Calculations on FeRb$_2$SbF$_6$ (space group No. 139) with r²SCAN+U yield a distance to the next valence band of its spin of 0.07 eV.
With r²SCAN+rVV10, we obtain for PuAgKS$_3$ (space group No. 11) a distance to the next valence band of its spin of 0.11 eV.
With DFT-r2SCAN, we obtain for Cu$_4$O$_{10}$Se$_3$ (space group No. 2) a distance to the next valence band of its spin of 0.02 eV.
With r²SCAN+U+rVV10, we obtain for Cr$_2$Ba$_2$RbCl$_{11}$ (space group No. 139) a distance to the next valence band of its spin of 0.00 eV.
With r²SCAN+U, we obtain for CrAlCa$_2$O$_5$ (space group No. 46) a distance to the next valence band of its spin of 0.43 eV.
Calculations on MnPb$_5$S$_6$ (space group No. 12) with r²SCAN+rVV10 yield a distance to the next valence band of its spin of 0.00 eV.
With DFT-r2SCAN, we obtain for Mn$_2$CaAs$_2$ (space group No. 164) a distance to the next valence band of its spin of 0.00 eV.
With DFT-r2SCAN, we obtain for NaFeUN3 (space group P21/m) a distance to the next valence band of its spin of 0.49 eV.
Calculations on Sn$_3$MnCsO$_8$ (space group No. 1) with r²SCAN+U yield a distance to the next valence band of its spin of 0.99 eV.
Calculations on RbCeIn2Cl6 (space group R3) with r²SCAN+U yield a distance to the next valence band of its spin of 0.67 eV and a distance to the valence top of the other spin of 0.67 eV.
With DFT-r2SCAN, we obtain for RuSrO$_4$ (space group No. 141) a distance to the next valence band of its spin of 0.00 eV.
Calculations on PaCmO4 (space group R-3m) with DFT-r2SCAN yield a distance to the next valence band of its spin of 0.07 eV.